Computed values

Al2TeS [P4/mmm] by LDA → lowest ω_opt(Γ) (< 0 if imaginary) -186.2 cm^-1
Cu2Ga2Y [No. 129] by SevenNet-0 (machine-learned potential) → lowest ω_opt(Γ) (< 0 if imaginary) 51.92 cm^-1
Hf4GaC3 [P63/mmc] by MACE-MPA-0 (machine-learned potential) → lowest ω_opt(Γ) (< 0 if imaginary) 34.53 cm^-1
Hg5S2Te4Zn [No. 156] by PBEsol → lowest ω_opt(Γ) (< 0 if imaginary) 14.00 cm^-1
CoFeInTi [No. 216] by PET-OMat-S (machine-learned potential) → lowest ω_opt(Γ) (< 0 if imaginary) 218.0 cm^-1
In3Se4 [R-3m] by rVV10 → lowest ω_opt(Γ) (< 0 if imaginary) 29.41 cm^-1
GaNi2Ru [No. 123] by PBEsol → lowest ω_opt(Γ) (< 0 if imaginary) 120.6 cm^-1
Sr2Ag2MgO2Se2 [I4/mmm] by PET-OMat-S (machine-learned potential) → lowest ω_opt(Γ) (< 0 if imaginary) 41.40 cm^-1
C4H8N10O8 [No. 2] by PET-MAD-S 1.6+D3(BJ) (machine-learned potential) → lowest ω_opt(Γ) (< 0 if imaginary) 60.49 cm^-1
BaAuZn2Pb [I4mm] by PBEsol → lowest ω_opt(Γ) (< 0 if imaginary) 30.48 cm^-1
Se6Sn7Te [No. 12] by PET-OMat-S (machine-learned potential) → lowest ω_opt(Γ) (< 0 if imaginary) -36.90 cm^-1
Ag2MgSe4Ti [No. 82] by HSE12s → lowest ω_opt(Γ) (< 0 if imaginary) 32.23 cm^-1
FeCo2Zn [Fm-3m] by BEEF-vdW → lowest ω_opt(Γ) (< 0 if imaginary) 207.6 cm^-1
Cd3Hg5S4Se4 [No. 156] by Stillinger-Weber (force field) → lowest ω_opt(Γ) (< 0 if imaginary) 21.39 cm^-1
AuCaGeZn2 [No. 107] by PET-OMat-S (machine-learned potential) → lowest ω_opt(Γ) (< 0 if imaginary) 70.72 cm^-1
Al2Co [No. 139] by PBEsol → lowest ω_opt(Γ) (< 0 if imaginary) 234.4 cm^-1